Computed values

Q: What does r2SCAN on r2SCAN+rVV10 geometries give for a surface Rh atom (bonded to 9 Rh, and to S of the adsorbate; 0.1 Å above the adsorbate-free surface's top heavy atom) beside intact adsorbed SOCl2 on bare Rh(111) (coverage 1.01 per nm²) (remark: at best metastable, as a reacted form is lower)?
A: The Q_Bader of Rh (ground state) is -0.05 e and the Bader charge on core-ionised Rh, counting the hole's positive charge is -0.15 e.